DFT results

Formula & Space group & Theory & Result \\
\hline
Hf-Mn-Rh-Pd compound HfMn$_{3}$Rh$_{3}$Pd & R3m & r2SCAN meta-GGA & formation energy -0.65 eV per atom \\
lithium beryllium nitride (LiBeN) & P2$_{1}$/c & GLLB-SC & theoretical E$_{g}$,dir − E$_{g}$ (GLLB-SC) 0.15 eV \\
ArK$_{2}$Te & Fm$\bar{3}$m & HSE06 hybrid DFT & theoretical bandgap energy 3.46 eV \\
lithium iron molybdenum oxide (Li$_{2}$Fe$_{2}$MoO$_{5}$) & Cm & r²SCAN+U & formation energy -1.84 eV per atom \\